DFT results

Task: estimate the DFT-r2SCAN result for CuLaNi (Pmma).
Answer: plasma frequency 3.60 eV, rms Fermi velocity 3.80 ×10⁵ m/s, resistivity times mean free path 15.8 ×10⁻¹⁶ Ω m², lowest plasma frequency 2.92 eV, highest plasma frequency 3.99 eV and resistivity times mean free path along best axis 13.0 ×10⁻¹⁶ Ω m²

Task: estimate the DFT-r2SCAN result for Lu2Ta2O7 (Fd-3m).
Answer: shear modulus 94.0 GPa, Young's modulus 247 GPa, Poisson ratio 0.31, density 10.5 g/cm³, hydrostatic bulk modulus 221 GPa and universal anisotropy index 0.46

Q: What does DFT-r2SCAN give for Cu$_2$SiZn (R3m)?
A: The resistivity times mean free path along worst axis is 14.0 ×10⁻¹⁶ Ω m².

Task: estimate the DFT-r2SCAN result for FH$_3$O$_4$PRb (Pna2$_1$).
Answer: electron effective mass 0.53 m_e

Task: estimate the DFT-HSE06 result for NaLu(CO3)2 (C2/c).
Answer: theoretical least direct gap 6.75 eV and theoretical band gap with spin-orbit coupling 6.66 eV

Task: estimate the DFT-r2SCAN result for CuLa$_2$PtZn$_4$ (Amm2).
Answer: electrons per atom (filled shells, Cu 3d) 9.7, band centre from the Fermi level (filled shells, Cu 3d) -3.38 eV, electrons per atom (filled shells, Zn 3d) 9.9 and band centre from the Fermi level (filled shells, Zn 3d) -7.37 eV

Q: What does DFT-r2SCAN give for NbMnCoIr (Pmmm)?
A: The magnetic moment is 1.43 μB/atom.

Task: estimate the r2SCAN+rVV10 result for Bi$_2$Mg (Cmcm).
Answer: permittivity at 633 nm (ε1) -16 and permittivity at 633 nm (ε2) 23

Q: What does DFT-r2SCAN give for CoTiV (Cmcm)?
A: The wavelength (dip in reflectance) is 520 nm and the reflectance (dip in reflectance) is 54 %.

Task: estimate the r2SCAN shifted to the HSE06 gap result for Be3AlH9 (Cc).
Answer: refractive index at 589 nm (at 63° from a) 1.77, refractive index at 589 nm (along b) 1.79 and refractive index at 589 nm (at 26° from c) 1.79

Task: estimate the r2SCAN+rVV10 result for GaSbSn$_2$ (I$\bar{4}$2d).
Answer: sunlight absorbed by an opaque piece 53 %, daylight through a 10 nm film 26 %, width of hyperbolic range 0.00 eV and mean interband ε2 from 800 to 2500 nm 12

Q: What does DFT-r2SCAN give for Ge$_3$Ru$_2$Sc$_3$ (Cmcm)?
A: The electrons per atom (filled shells, Sc 3d) is 1.8, the band centre from the Fermi level (filled shells, Sc 3d) is -1.87 eV, the electrons per atom (filled shells, Ru 4d) is 7.5, the band centre from the Fermi level (filled shells, Ru 4d) is -2.36 eV, the electrons per atom (filled shells, Ge 4s) is 1.4 and the band centre from the Fermi level (filled shells, Ge 4s) is -9.11 eV.

Task: estimate the DFT-r2SCAN result for Ge$_2$Rh$_2$U (P4/nmm).
Answer: largest spin moment within a sphere 2.45 μB

Task: estimate the r2SCAN+rVV10 result for FrSm2CuS4 (Cmcm).
Answer: hole mass (along a) 1.2 m_e, hole mass (along c) 3.1 m_e and hole mass (along b) 4.7 m_e

Q: What does DFT-r2SCAN give for BrCu$_6$GaO$_8$ (Fm$\bar{3}$m)?
A: The distance to the next valence band of its spin is 0.03 eV.

Q: What does DFT-r2SCAN give for Ag$_4$HfSc (P4/mmm)?
A: The quadrupole coupling size (Hf) is 584 MHz and the highest NQR line (Hf) is 125 MHz.